Simulation summary

compound & symmetry & case & method & remark & result \\
\hline
Pb$_{2}$Sb$_{2}$O$_{4}$ICl & No. 38 & - & DFT-PBEsol & - & directional harmonic mean hole mass ⟨1/m$_{h}$*⟩⁻¹ 2.057 m_e; Hill-averaged shear modulus G$_{H}$ 22.81 GPa; polycrystalline Young's modulus (Hill) 58.59 GPa; maximum zone-centre phonon frequency ω$_{max}$ of the modelled cell 536.3 cm⁻¹; mixing energy relative to PbSbO$_{2}$I and PbSbO$_{2}$Cl in the Cmcm structure 16.18 meV per atom; Voigt-Reuss-Hill Poisson ratio ν$_{VRH}$ 0.284 \\
Ba$_{2}$PI & No. 166 & - & DFT (r2SCAN) & doubtful & directional harmonic mean hole mass ⟨1/m$_{h}$*⟩⁻¹ 1.834 m_e \\
Ag4AlGa3Se8 & P1 & - & r2SCAN+SOC & - & directional harmonic mean hole mass ⟨1/m$_{h}$*⟩⁻¹ 0.305 m_e \\
PbGeI$_{4}$ & No. 12 & two-dimensional (2D) nanosheet, 1 layer thick & rVV10 & doubtful & directional harmonic mean hole mass ⟨1/m$_{h}$*⟩⁻¹ 1.164 m_e \\
ScSeS & P-1 & - & DFT (r2SCAN) & - & directional harmonic mean hole mass ⟨1/m$_{h}$*⟩⁻¹ 0.379 m_e \\
InAt$_{3}$ & No. 12 & two-dimensional (2D) nanosheet, 1 layer thick & rVV10 & - & directional harmonic mean hole mass ⟨1/m$_{h}$*⟩⁻¹ 0.460 m_e \\
ordered Hf$_{0.5}$Ti$_{0.5}$S$_{2}$ & No. 12 & - & r2SCAN+rVV10 & - & directional harmonic mean hole mass ⟨1/m$_{h}$*⟩⁻¹ 0.647 m_e \\
SnGe$_{2}$SiS$_{8}$ & No. 3 & - & LAK & doubtful & directional harmonic mean hole mass ⟨1/m$_{h}$*⟩⁻¹ 1.510 m_e \\